Calculated properties

| compound | space group | system | method | remark | formation enthalpy [eV] |
|---|---|---|---|---|---|
| Pd5Bi2 | P-1 | neutral Pd interstitial, 28-atom cell, Bi-rich | r2SCAN+D3(BJ)-ATM | doubtful: it includes the strain energy of another functional's geometry | 1.02 |